DFT results

Crystal  Space group  Functional  Result
alpha-Cu3V2O8  P-1  r²SCAN+U  maximum on-site magnetic moment 0.72 μB; magnetisation μ$_{0M}$ 0.00 T; energy of the lowest non-ferromagnetic order relative to the ferromagnetic state -5.1 meV per magnetic atom
(001) Sc$_2$Sb surface  #129  DFT (r2SCAN)  workfunction 2.9 eV
Zr$_3$SnO$_8$  #1  G0W0 with spin-orbit coupling  theoretical energy gap 5.5 eV
AgPd$_2$Se$_3$  #164  r²SCAN+rVV10  atomic volume 20 Å³ per atom